DFT results

1. IrIn2 in Fddd, -0.75% uniaxial strain along [100]: MACE-MPA-0 (machine-learned potential) strain energy per atom 0.460 meV atom⁻¹, σ (uniaxial, tension positive) -0.963 GPa
2. Ru4CoAu4 in I4/mmm, -3.6% biaxial strain in the (100) plane, other dimensions held: PET-OMat-S (machine-learned potential) strain energy per atom 58.33 meV atom⁻¹, mean biaxial stress (tension positive) -18.60 GPa
3. In3Al4AsBi6 in R3m, +1.6% uniaxial strain along [0001], other dimensions held: GAM strain energy per atom 1.645 meV atom⁻¹, σ (uniaxial, tension positive) 0.906 GPa
4. WFe2Ni in P4/mmm, +1.6% biaxial strain in the (001) plane, other dimensions held: DFT (LDA) (remark: doubtful) strain energy per atom 12.04 meV atom⁻¹, mean biaxial stress (tension positive) 10.36 GPa